We ran r²SCAN+rVV10 on Ir<sub>Mo</sub> in 2H-MoSe<sub>2</sub> (remark: this charge state isn't settled) and found that its Q<sub>Bader</sub>(Ir), q = +2 is 0.05 e and its Q<sub>Bader</sub>(Ir), q = -2 is -0.01 e.
We ran DFT (r2SCAN) on Ir on Al's site in InAlP2 [P-4m2] (remark: this charge state isn't settled) and found that its Q<sub>Bader</sub>(Ir), q = 0 is -0.15 e, its Q<sub>Bader</sub>(Ir), q = -1 is -0.19 e and its Q<sub>Bader</sub>(Ir), q = -2 is -0.28 e.